With ωB97X-D3(BJ), we obtain for Cl + RhH(CO)4 → HCl + Rh(CO)4 (abstraction, gas phase) a Hirshfeld stockholder charge on the first product's rhodium atom of 0.12 e, a distance between the newly bonded Cl and H atoms in the second product of 1.28 Å, a MBO of the newly formed Cl–H bond in product 2 of 0.99 and a q_Hirshfeld(Cl) in product 2 of -0.13 e.